Simulation summary

Task: estimate the HSE06 on r2SCAN geometries result for an O atom (bonded to 1 In, 1 Ga and 2 Zn; 3.96 Å from the defect) at interstitial H (charge +1; as a hydroxyl; nearest metals Ga at 2.3 Å, In at 2.5 Å, Ga at 2.5 Å, Zn at 2.6 Å and Ga at 2.7 Å) in amorphous InGaZnO₄ generated with a cooling rate of 270 K/ps (remark: such values missed their lab check; a learned potential made the glass).
Answer: C_Q(¹⁷O) 1.66 MHz